crystal	symmetry	case	method	remark	result
La8Ge5Bi	I-4	gallium atom occupying a germanium lattice site (Ga_Ge) (site 1 of 2), 1 out of 10	PET-MAD-S 1.6 (machine-learned potential)	-	substitution energy 1.2 eV
AlGa2InO6 (001) surface	C2/c	10.4 Å thick	HSE06	-	surface energy 1.4 J/m²
Mo4Zr9O3	P63/mmc	-	PBEsol+U	-	density of states within about 0.4 eV of the Fermi level 0.692 states/eV per atom
Sn2Pd2La (100) surface	C2/m	8.4 Å thick	vdW-DF-C09	-	surface energy 1.3 J/m²
H3CdSBr3	P1	-	HSE06+D3(BJ)	-	calculated band gap 3.6 eV
Ti3MoNi2	P4/mmm	(110) surface, 8.7 Å film	PBEsol	-	calculated band gap 0.0 eV
HgRb2C4N4	I41/amd	neutral carbon-on-nitrogen antisite (C_N), periodic cell with 44 atoms	DD-r2SCANH	-	calculated gap between filled and empty levels 5.612 eV; net spin moment of the cell 1 μB; largest spin moment on one atom 0.177 μB
GaZr2N	R3m	neutral zirconium monovacancy (V_Zr) (site 1 of 2), 28 atoms per supercell, pure elements as reference	HSE06	doubtful: it includes the strain energy of another functional's geometry	formation energy 3.6 eV